DFT results

When the (100) Na3GaI4 surface (I4/mmm, No. 139) (6.4 Å film) is calculated with WC, the CBM depth below vacuum is 2.16 eV.

When the (100) ordered Cd0.8Zn0.2S surface (Imm2, No. 44) (8.1 Å film) is calculated with HSEsol, the CBM depth below vacuum is 3.96 eV.